First-principles data

| formula | symmetry | functional | P–B distance to the 4 nearest B neighbors [Å] | P–B bond-stretching stiffness for each of the 4 B atoms closest to P [eV/Å²] |
|---|---|---|---|---|
| zincblende boron monophosphide | F-43m | DFT (r2SCAN) | 1.96 | 9.3 |